Computed values

With r²SCAN+rVV10, we obtain for SiHMe3 adsorbed on hydroxylated monoclinic ZrO2(-111), with 4.5 bridging OH per nm² (associative (non-dissociative) adsorption at 0.75 nm⁻²) a shortest bond from adsorbate H to surface Zr of 2.26 Å.